DFT results

crystal; case; functional; remark; result
gaseous (tert-butylimido)tris(diethylamido)niobium (Nb(NtBu)(NEt2)3); "C atom (bonded to 3 H and C; the higher in binding energy of 2 such; one of 6 alike), isolated-molecule calculation"; r²SCAN on r²SCAN+rVV10 geometries; -; "Bader charge on C in the ground state 0.08 e; Bader charge of C with the core hole (hole charge included) -1.09 e; range (max − min) of C 1s shifts over like atoms in the initial-state approximation 0.22 eV"
the gas-phase ion-pair formation e⁻ + POCl3 → PCl3⁺ + O⁻ + e⁻; -; CCSD(T)//ωB97X-D3(BJ); not checked against measurements; thermodynamic threshold energy at 0 K 13.65 eV